Computed values

HSE06 run on polar orthorhombic HfO2 in Pca21, Mg_Hf-v_O complex, q = -1, S = 1/2, 3-fold coordinated O site with a mean Hf–O distance of 2.10 Å, approximate C1 symmetry (remark: the electron may be partly the host's own) finished: total spin population on the Hf atoms = 0.50 electrons, total spin population on the Mg atoms = 0.13 electrons, total spin population on the O atoms = 0.37 electrons